DFT results

B incorporated on the Si sublattice (B$_{\mathrm{Si}}$) in 4H-carborundum [P6$_{3}$mc, #186] (4H polytype, charge 0, spin 1/2, on the hexagonal site of Si, about Cs symmetry, nucleus: C with 3 Si at 1.86 Å, with the most spin) was studied in HSE06, where its smallest-magnitude principal component of the carbon-13 HFC tensor equals 28.2 MHz, its middle principal component of the carbon-13 HFC tensor (ordered by magnitude) equals 28.2 MHz, its ¹³C hyperfine tensor eigenvalue with the largest absolute value equals 184 MHz and its core-polarization contribution to the ¹³C isotropic hyperfine coupling constant equals -59.5 MHz.
The divacancy (V$_{\mathrm{C}}$–V$_{\mathrm{C}}$) in C (carbon) [Fd$\bar{3}$m, #227] (charge 0, spin 1, about C2 symmetry, nucleus: C with 4 C at 1.54 to 1.57 Å, 3.86 Å from the atom with the most spin, mean of 2 alike) was studied in HSE06 (remark: the ground state is unsure; may be spin-contaminated), where its smallest-magnitude principal component of the carbon-13 HFC tensor equals 10.5 MHz, its middle principal component of the carbon-13 HFC tensor (ordered by magnitude) equals 10.7 MHz, its ¹³C hyperfine tensor eigenvalue with the largest absolute value equals 16.5 MHz and its core-polarization contribution to the ¹³C isotropic hyperfine coupling constant equals -1.73 MHz.